Computed values

HSE06-D3(BJ)//r²SCAN+rVV10 predicts that the etch step (*O)3Si(OH) + HF(g) + NH3(g) → (*O)2SiF(OH) + *OH + NH3(g) (HF breaking the Si-O back bond, with NH3 as the proton's relay) on α-cristobalite SiO2(101) with 4.9 single silanols per nm² (1.63 nm² cell) (remark: r2SCAN+rVV10 missed its lab check on barriers; a barrierless path may exist; a higher saddle may lie on the way; other bonds change too; the saddle covers only a later part of the step) has a barrier height measured from the adsorbed state of 1.23 eV.
r²SCAN+rVV10 gives the etch step (*Ge)SiCl3 + HF(g) + H2O(g) → *GeH + H2O(g) + SiCl3F(g) (HF breaking the last Si-Ge back bond, with H2O as the proton's relay) on Ge(111) surface with each topmost Ge atom bonded to one H atom (A$_{cell}$ = 1.25 nm²) (remark: this method missed its lab check on barriers) a barrier height ΔE‡ above the adsorbed pre-reaction complex of 1.55 eV, an E(TS) − E(separated reactants) of 0.73 eV and a backward barrier from the surface-bound products of 2.00 eV.